First-principles data

Q: What does PBEsol give for the band of the antisymmetric C-H stretch of CH3 bonded to N (the higher in wavenumber of 2 such; 3 modes per cell) at the reacting site after the step Si-H* + Hf(NMe2)4 → Si-Hf(NMe2)3* + HNMe2 on Si0.5Ge0.5(100)-(2×1) with the single dangling bond of every dimer atom passivated by H (1.2 nm² supercell) (remark: one random arrangement of the alloy; the product may have lower forms)?
A: The mean length of the stretching bonds is 1.103 Å.

Task: estimate the optB88-vdW//rev-vdW-DF2 result for the reaction NH* → H* + N* on Si-terminated TiSi(210) (axes b < c < a) (remark: not checked against measurements).
Answer: reaction energy (each species adsorbed separately) 0.32 eV